Computed values

triclinic Li$_{4}$MnFe$_{3}$B$_{4}$O$_{12}$ (P1) / DFT-r2SCAN / mean atomic volume: 9.6 Å^3/atom
(111)-oriented cubic Al$_{2}$PtLi surface (Fm$\bar{3}$m) / DFT-PBEsol / surface formation energy: 1.33 J/m^2
tetragonal VPtO$_{4}$ (I4$_{1}$md) / DFT-r2SCAN / mean atomic volume: 10.3 Å^3/atom
hexagonal SnCuY (P6$_{3}$mc) / DFT-r2SCAN / formation energy: -0.67 eV per atom